{"compound": "Fe3PbSn", "space_group": "R-3m", "method": "SevenNet-l3i5 (machine-learned potential)", "volume [Å³ per atom]": 17}
{"compound": "Na3NbS4", "space_group": "I-43m", "method": "PBEsol", "volume [Å³ per atom]": 22}